Within r2SCAN+rVV10 with HSE06 band edges, orthorhombic RuAs2(001)/hexagonal MoS2(0001) is found to have a VBO (RuAs2 − MoS2) of 0.0329 eV and a CBO (RuAs2 − MoS2) of -0.415 eV.

Within r2SCAN+rVV10 with HSE06 band edges, CsCl-type TlCl(110)/hexagonal MoTe2(0001), fit 2 is found to have a VBO (TlCl − MoTe2) of -0.671 eV and a CBO (TlCl − MoTe2) of 0.386 eV.

zinc-blende ZnTe(100)/tetragonal InGaAs2(001) [zincblende (100)], fit 4 was studied in r2SCAN+rVV10 with HSE06 band edges, where its VBO (ZnTe − InGaAs2) equals -0.589 eV and its CBO (ZnTe − InGaAs2) equals 0.886 eV.

orthorhombic TlF(001)/tetragonal CuGaSe2(101) was studied in r2SCAN+rVV10 with HSE06 band edges, where its VBO (TlF − CuGaSe2) equals -1.69 eV and its CBO (TlF − CuGaSe2) equals 0.441 eV.